| formula | space group | system | method | remark | result | experimental value |
|---|---|---|---|---|---|---|
| Y₂RuO₆ | C2/c, monoclinic | - | r2SCAN | - | net spin moment 0.0 μB per atom | - |
| CaCSbF | C2/m | - | r2SCAN | - | ΔH_f -1.6 eV per atom | - |
| Nb₂Cr₄C₃ | P4mm, tetragonal | - | r2SCAN | - | ΔH_f -0.2 eV per atom | - |
| VOSe | P2/m | - | r²SCAN+rVV10 | the magnetic order is undecided | net spin moment 0.3 μB per atom | - |
| (0001) Ni₃ZnAs₂ surface | P6/mmm, hexagonal | spin polarization neglected | r2SCAN | - | surface formation energy 0.9 J/m2 | - |
| GaHfSbO₆ | P3̄1c, trigonal | - | r²SCAN+rVV10 | - | mean atomic volume 11 Å³ per atom | - |
| LiZnIn3Bi4 | P-43m | (111) surface | r²SCAN+rVV10 | - | surface formation energy 0.6 J/m2 | - |
| La7B | P21/c | - | r2SCAN | - | theoretical density 6.05 g/cm3; atomisation energy per atom 4.28 eV per atom | - |
| CoGaNbS₄ | P3̄m1, trigonal | - | r²SCAN+rVV10 | - | theoretical density 4.50 g/cm3; energy relative to competing phases 159 meV/atom; atomisation energy per atom 4.67 eV per atom; D(E_F) 0.46 per eV per atom | - |
| HfMo₂O₅ | P1̄, triclinic | - | r2SCAN | - | theoretical density 8.33 g/cm3; energy relative to competing phases 52 meV/atom; atomisation energy per atom 6.54 eV per atom | - |
| Fr₂HgO₂ | I4/mmm, tetragonal | - | r2SCAN | - | theoretical density 7.46 g/cm3 | - |
| CuS2 | P2/m | - | r²SCAN+rVV10 | - | theoretical band gap 0.0 eV | CuS2 (pyrite, Pa-3): band gap = 0 eV (a metal, no gap) |
| (101) ZrReSi surface | Pnma, orthorhombic | - | r2SCAN | - | surface formation energy 2.1 J/m2 | - |
| MnCrVO₆ | Pc, monoclinic | - | r²SCAN+U | - | G-modulus 104 GPa; Young's modulus 267 GPa | - |
| Ru2WO6 | C2/m | - | r2SCAN | - | net spin moment 0.0 μB per atom | - |
| LaVP₂ | F4̄3m, cubic | - | r²SCAN+rVV10 | - | largest site-resolved magnetic moment 1.49 μB; saturation magnetic polarisation J_s 0.00 T; magnitude of the spin polarization at the Fermi level 0.00 %; energetic preference for ferromagnetism over the lowest-lying alternative ordering -25 meV per magnetic atom | - |